DFT results

Cd1 Pb2 S5 Sn2 (space group R3̄m), (112̄0) surface plane, 6.1 Å thick layer by DFT-LDA => work function 4.8 eV
Cu1 Mn4 S8 (space group F4̄3m), (001) surface plane, 13.8 Å thick layer by DFT (PBEsol) (remark: not the ground state; doubtful) => work function 5.3 eV
Nb1 Rh1 Zr2 (space group P4/mmm), (110) surface plane, 4.7 Å thick layer by r²SCAN+SOC => work function 3.8 eV
Ag1 Au3 Zn4 (space group R3̄m), (112̄0) surface plane, 4.4 Å thick layer by DFT (PBEsol) => work function 4.7 eV